Simulation summary

We ran DFT (r2SCAN) on Fe2Cs13O5 [No. 3] and found that its maximum local magnetic moment is 3.14 μ_B, its volume magnetization μ_0M is 0.00 T, its magnitude of the spin polarisation of the Fermi-level density of states is 2 % and its min(E_non-FM) − E_FM is -104 meV per magnetic atom.